DFT results

DFT (PBEsol) predicts that W₂Ru₂Cu₃Ni (No. 69) has a bulk modulus of 258 GPa.
PET-OMat-S (machine-learned potential) gives Ta₄IrCo (No. 124) a bulk modulus of 223 GPa.
MACE-MPA-0 (machine-learned potential) gives Ca₆SnSiO₂ (No. 139) a bulk modulus of 58 GPa.
PET-OMat-S (machine-learned potential) gives HfZr₃Co₄Zn₄ (No. 8) a bulk modulus of 135 GPa.
PET-OMAD-S+D3(BJ) (machine-learned potential) gives MgCd₂Zn₃Se₆ (No. 8) a bulk modulus of 59 GPa.
r2SCAN meta-GGA predicts that ScMo2Al4 (I4/mmm) has a bulk modulus of 145 GPa.
HSE12 predicts that Zr₅In₃ (No. 65) has a bulk modulus of 98 GPa.
DFT (PBEsol) predicts that Ta₃MoGa₂C₂ (No. 156) has a bulk modulus of 206 GPa.